Zn2AuGaTe4 (I-42m, tetragonal) | r2SCAN+rVV10 | volume: 28.8 Å³ per atom